Computed values

cubic SrTiO3 [Pm-3m], Re on Ti's site
functional: DD-RSH-CAM
remark: this charge state isn't settled
nearest-neighbour Re–O distance, charge state 0: 2.00 Å
off-center distance of the Re dopant, charge state 0: 0.00 Å
nearest-neighbour Re–O distance, charge state -1: 1.99 Å
off-center distance of the Re dopant, charge state -1: 0.00 Å

monoclinic HfO₂, Re-for-Hf substitution (ReHf)
functional: DD-RSH-CAM
nearest-neighbour Re–O distance, charge state -5: 2.08 Å
off-center distance of the Re dopant, charge state -5: 0.62 Å